First-principles data

B2GP-PLYP-D3(BJ)//ωB97X-D3(BJ) gives the gas-phase ion-pair formation e⁻ + Sn(allyl)Me3 → Sn(allyl)Me2⁺ + CH3⁻ + e⁻ (remark: not checked against measurements) a thermochemical threshold at 0 K of 9.00 eV.
rev-vdW-DF2 gives the reaction TiF4* → TiF3* + F* on N/Ti-terminated TiN(100) a length of the breaking Ti-F bond in the transition state of 3.76 Å, a rigid-slab imaginary frequency at the first-order saddle point, given as a positive number of 129 cm^-1, a net atomic Bader charges summed over the adsorbate in the transition state of -1.08 e and a ΔZPE‡ (forward) of -0.03 eV.
transition-state theory on rev-vdW-DF2//r2SCAN+rVV10 gives the reaction C4H7O* → C3H7* + CO* at a full inhibitor layer of butanoic acid (bound by nPrCOOH → C4H7O* + O* + ½ H2; 3.9 per nm²) on bare Mo(110) slab (1.54 nm² of surface per supercell) (remark: r2SCAN+rVV10 missed its lab check on layers' densities and losses; the products may lie far above their lowest places) a log10 of the backward rate constant (s⁻¹) at 250 °C of 12.9.
ωB97M-V//ωB97X-D3(BJ) predicts that the gas-phase dissociation AlMe(SiMe3)⁻ → Al(SiMe3)⁻ + CH3 (remark: not checked against measurements) has an energy of dissociation at 0 K of 2.80 eV.
PBE0-D3(BJ)//ωB97X-D3(BJ) predicts that the gas-phase dissociative electron attachment e⁻ + C3H8 → iPr + H⁻ (parent molecule: propane) (remark: not checked against measurements) has a thermochemical threshold at 0 K of 3.38 eV.
ωB97M(2)//PBE0-D3(BJ) gives the gas-phase reaction TaBr5 + H2S → TaBr4(SH) + HBr (remark: not checked against measurements; the barrier from the reactants' complex may be much higher) an enthalpy of activation, ΔH‡, at T = 298 K for a single step, with separated reactants as the zero of enthalpy of 26.1 kJ mol⁻¹.
B2GP-PLYP-D3(BJ)//ωB97X-D3(BJ) gives the gas-phase dissociative electron attachment e⁻ + HfCpMe3 → HfMe3 + Cp⁻ (remark: not checked against measurements) a thermochemical threshold at 0 K of 3.05 eV.
rev-vdW-DF2//r2SCAN+rVV10 predicts that an originally pristine α-quartz SiO₂(0001) siloxane surface that has adsorbed 1.4 HF per square nanometer (periodic surface cell, 1.44 nm² in area) (remark: a rebuilt layer, which a real surface needn't reach) has a vacuum level shift relative to the unmodified surface, referenced to the electrostatic potential deep in the slab of -0.04 eV.
HSE06 at r2SCAN's lattice predicts that a Hᵢ-N_Se pair in zinc blende ZnSe (charge 0, C3v symmetry, local vibrational mode: the 2nd highest of 4, a bend or wag of H across its bond to N, 2-fold degenerate) has a harmonic mode frequency ω (64-site supercell, Brillouin zone sampled at one point) of 846 cm^-1.
LAK + Landauer transport predicts that the CsCl-type NiAl(110) / 4 atomic planes of hcp Ru(0001) / CsCl-type NiAl(110) junction (stack given from the bottom up, 7/13/7 in-plane cell matching, maximum strain 1.4%, parallel close-packed rows) (remark: the same calculation in r2SCAN missed its lab check on sharp joins of pure metals; an idealized interface) has a specific resistance of 1.42 fΩ m², an average electron reflection coefficient of 59.3 % and a conductance per area from the Landauer formula of 0.4172 ×10¹⁵ S/m².
ωB97M-V/SMD//B3LYP-D4 gives water-induced Si–O bond rupture in the HSQ model compound SiH(OSiH₃)₂–OSiH₃ in aqueous media (+3 explicit H2O, pure H2O, associative) (remark: this method missed its lab check; the change with temperature is unreliable) a ΔG‡(80 °C, largest rise from reactants or any earlier minimum) of 96.6 kJ mol⁻¹, a log10 of the reaction rate per bond in 1/s from the Eyring equation for pure water at 80 °C of -1.4, a ΔG‡(160 °C, largest rise from reactants or any earlier minimum) of 112.0 kJ mol⁻¹ and a log10 of the reaction rate per bond in 1/s from the Eyring equation for pure water at 160 °C of -0.5.
DFT-HSE06 predicts that an adatom of Sn on free-standing monolayer SnS (puckered) (remark: an unsure charge correction; such values missed their lab check) has a (-2/-1) thermodynamic transition level above the valence band edge of 2.00 eV, a (-2/-1) thermodynamic transition level below the conduction band edge of 0.23 eV and an absolute (-1/-2) transition level (vacuum level = 0) of -3.21 eV.